Computed values

Li₄CaMgSi₂ in R3m, neutral Vac_Mg defect, relative to the pure elements, supercell of 32 atoms by r2SCAN (remark: doubtful: it includes the strain energy of another functional's geometry) → formation energy 0.19 eV
Sc4In3N7 in Cm, neutral Sc vacancy (site 3 of 4), 42-atom cell by PBEsol → average displacement of first-nearest-neighbor atoms away from the defect site 0.158 angstrom, largest displacement of a host atom 0.173 angstrom
Sc₃AlInN₅ in Cm by PET-MAD-S 1.6 (machine-learned potential) → bulk modulus K 203 GPa
ordered Mg₀.₅Zn₀.₅Se(112̄0) surface in P3m1, thickness t = 10.2 Å by LDA (remark: doubtful: it includes the strain energy of another functional's geometry) → surface energy γ 0.52 J/m2
InGaAs2 in P3m1, neutral Ga-on-In antisite, 36-atom cell by PBEsol → average displacement of first-nearest-neighbor atoms away from the defect site -0.134 angstrom, largest displacement of a host atom 0.141 angstrom
TiPtSiGe in Pmc21, (010) surface, 13.1 Å film by PBE → mean nearest-neighbour distance 2.506 angstrom, slab thickness d between the centres of the outermost atoms 11.47 angstrom, smallest interatomic separation 2.369 angstrom
GaAl2P3 in Imm2, (010) surface, 17.4 Å film by PBE (remark: doubtful: it includes the strain energy of another functional's geometry) → surface energy γ 0.94 J/m2
CoPtNi in P3m1 by PBEsol → electronic DOS in a window of about ±0.4 eV centered on the Fermi energy 1.187 states/eV per atom, spin polarization near E_F -64.25 %, maximum spin magnetic moment on a single atom 1.811 Bohr magnetons
GeSi₂C₂Sn in P3m1, neutral Vac_Ge defect, relative to the pure elements, supercell of 24 atoms by PET-OMAD-S (machine-learned potential) → formation energy 0.65 eV
Cd3SiO5 in P4/nmm, neutral Cd vacancy (5-fold site), 36-atom cell, from the pure elements by PBE+D3 (remark: doubtful: it includes the strain energy of another functional's geometry) → formation energy 5.29 eV
Zr₂SnSiO₈ in P1̄ by r2SCAN → calculated bandgap 3.26 eV
Ti₂N₂O in Cmc2₁ by PBEsol (remark: without LO-TO splitting) → highest-frequency Γ mode without LO–TO splitting 871 1/cm
MgCdSi2As4 in I-4 by r2SCAN → static dielectric constant 12.2
BiSbSTe₂ in R3m, two-dimensional structure, 3 layers thick by PBE+D3(BJ) (remark: doubtful) → electron affinity (EA) 5.88 eV
GeSi₅C₅Sn in P3m1 by PBEsol → lattice parameter a 3.239 angstrom, cell length c 16.59 angstrom
LiC₆(101̄0) surface in P6/mmm, thickness t = 14.9 Å by PBEsol → electronic DOS in a window of about ±0.2 eV centered on the Fermi energy 0.251 states/eV per atom
ordered SnS₁.₅Te₀.₅ in R3̄m, neutral Vac_S defect, relative to the pure elements, supercell of 24 atoms by r2SCAN (remark: doubtful: it includes the strain energy of another functional's geometry) → formation energy 1.54 eV
GeSb2Te4 in R-3m, Al substituting for Ge, 1 in 4 by PBEsol → lattice parameter a 4.255 angstrom, cell length c 38.59 angstrom, average of the 6 shortest interatomic distances from the doping site 2.851 angstrom, per-atom volume change ΔV/V_0 -0.142 %
TaW₃S₈ in Pmm2 by PBE+D3(BJ) → lattice parameter a 3.192 angstrom, unit-cell parameter b 12.01 angstrom, cell length c 5.534 angstrom
TaWO₄(100) surface in Cmmm, thickness t = 10.5 Å by PBE (remark: doubtful) → electronic DOS in a window of about ±0.2 eV centered on the Fermi energy 0.460 states/eV per atom
ordered W₀.₅Mo₀.₅B₂(112̄0) surface in R3m, thickness t = 6.0 Å by PBEsol → surface energy γ 3.28 J/m2
ordered SnS₀.₅Se₀.₅ in R3̄m by MACE-MPA-0 (machine-learned potential) → cell volume per atom 26.4 Å3/atom
BaTaO₃ in Pm3̄m by PBE → cell volume per atom 14.0 Å3/atom
HfPtS2Te2 in Pm by rev-vdW-DF2 → lattice parameter a 6.189 angstrom, unit-cell parameter b 3.761 angstrom, cell length c 6.190 angstrom, mass density 7.985 g cm⁻³, mean nearest-neighbour distance 2.552 angstrom, angle between the a and c axes of the conventional cell 90.63 deg